Simulation summary

WMoTe4 (P-6m2) (+2% biaxial strain in the (0001) plane) was studied in SCAN, where its computed direct band gap equals 0.845 eV. Within HSE06, YGaAlN3 (P3m1, No. 156) (cell parameters taken from InGaAlN3) is found to have a computed direct band gap of 3.245 eV. Within HSE06, a sheet of ZnS is found to have a computed direct band gap of 3.833 eV. Within PBEsol, Ba4HfO6 (R-3c, No. 167) (+1.5% [0001] uniaxial strain) is found to have a computed direct band gap of 3.138 eV.